Computed values

According to rev-vdW-DF2, the reaction Ir(hfac)* + O* → Ir(CF3C(O)CC(CF3)O)* + OH* on Ir(211) (hfac: hexafluoroacetylacetonate) (remark: this method missed its lab check) has an activation barrier with respect to the separately adsorbed reactants of 1.38 eV.